DFT results

When intermetallic Mn₆FeCo₅ (Immm) is calculated with r2SCAN, the slope of ln(magnetic moment) vs. ln(volume) is 0.56 and the incompressibility K is 170 GPa. We ran r2SCAN on intermetallic YSc₄Al₂ (R3̄m) and found that its yttrium electric field gradient (V_zz) is 0.59 ×10²¹ V/m², its asymmetry parameter of the electric field gradient at Y is 0.00, its aluminum electric field gradient (V_zz) is 0.06 ×10²¹ V/m², its asymmetry parameter of the electric field gradient at Al is 0.00, its Al quadrupolar coupling magnitude is 0.218 MHz and its highest Al NQR frequency is 0.066 MHz. When intermetallic Au₂ZnSn (P2₁/m) is calculated with r2SCAN, the DOS(E_F) is 0.33 per eV per atom. We ran r2SCAN on YTiAu4 (P4/mmm) and found that its yttrium electric field gradient (V_zz) is -0.41 ×10²¹ V/m², its asymmetry parameter of the electric field gradient at Y is 0.00, its titanium electric field gradient (V_zz) is 0.50 ×10²¹ V/m², its asymmetry parameter of the electric field gradient at Ti is 0.00, its Ti quadrupolar coupling magnitude is 3.00 MHz and its highest Ti NQR frequency is 0.643 MHz. We ran r²SCAN+rVV10 on the cadmium indium bromide Cd₃In₂Br₈ (C2/m) and found that its ΔE(VB1–VB2) is 0.09 eV. We ran r²SCAN+rVV10 on SrRhBi (Pnma) and found that its real permittivity ε′ at 633 nm is 0.41 and its ε_2 at 633 nm is 7.9. When C₂₀H₈O₆ (I4₁md) is calculated with r²SCAN+rVV10, the calculated min. direct gap is 1.70 eV. When ScCoB (Pnma) is calculated with r2SCAN, the plasma frequency ω_p is 3.47 eV, the root-mean-square Fermi velocity is 3.73 ×10⁵ m/s, the product of resistivity and mean free path is 15.4 ×10⁻¹⁶ Ω m², the ħω_p,min is 1.16 eV, the largest principal value of ω_p is 4.40 eV and the electrical resistivity times electron mean free path (ρ·λ) for transport along the best axis is 9.19 ×10⁻¹⁶ Ω m². When the strontium neptunium sulfide Sr₂NpS₄ (Pbam) is calculated with r²SCAN+rVV10, the magnetic moment per atom is 0.4 μ_B/atom. When intermetallic CuAu₃Zn (C2/c) is calculated with r2SCAN, the imaginary part of the dielectric constant due to interband transitions at 3 eV is 7.4 and the imaginary part of the dielectric constant due to interband transitions at 5 eV is 5.2. When the strontium palladium indium germanide Sr₃PdIn₃Ge₂ (P6̄2m) is calculated with r2SCAN, the plasma frequency ω_p is 3.09 eV, the root-mean-square Fermi velocity is 4.93 ×10⁵ m/s, the product of resistivity and mean free path is 27.7 ×10⁻¹⁶ Ω m², the ħω_p,min is 2.80 eV, the largest principal value of ω_p is 3.22 eV and the electrical resistivity times electron mean free path (ρ·λ) for transport along the best axis is 26.8 ×10⁻¹⁶ Ω m². When the cadmium bismuth antimonide CdBiSb (P1̄) is calculated with r²SCAN+rVV10, the plasma frequency ω_p is 4.45 eV, the root-mean-square Fermi velocity is 9.03 ×10⁵ m/s, the product of resistivity and mean free path is 25.5 ×10⁻¹⁶ Ω m², the ħω_p,min is 2.39 eV, the largest principal value of ω_p is 5.53 eV and the electrical resistivity times electron mean free path (ρ·λ) for transport along the best axis is 17.1 ×10⁻¹⁶ Ω m². We ran r²SCAN + spin-orbit coupling on KZnBP₂O₈ (C2/c) and found that its spin splitting of the valence band is 0.00 meV, its valence-band spin-splitting constant is 0.00 eV Å, its spin splitting Δ_CB is 0.00 meV and its k-linear conduction-band spin-splitting coefficient is 0.00 eV Å. When Zn2VO3(PO4) (Cm) is calculated with r²SCAN shifted to the HSE06 gap, the static index of refraction (electronic only) is 1.97, the ion-clamped dielectric constant is 3.90, the refractive index at a wavelength of 589 nm is 2.03, the Δn(λ → ∞) is 0.082, the birefringence value (Δn) at λ = 589 nm is 0.090 and the constringence is 22. We ran r²SCAN+rVV10 on CuZn2SbSe4 (I-42m) and found that its average atomic basin volume of copper from Bader analysis is 15.5 Å^3, its average atomic basin volume of zinc from Bader analysis is 15.0 Å^3, its average atomic basin volume of antimony from Bader analysis is 28.2 Å^3 and its average atomic basin volume of selenium from Bader analysis is 30.7 Å^3. When Sc₄SiTe₂Se (P2/m) is calculated with r2SCAN, the reflectance (λ = 450 nm) is 31 %, the reflectance (λ = 550 nm) is 35 %, the reflectance (λ = 633 nm) is 39 % and the reflectance (λ = 650 nm) is 39 %.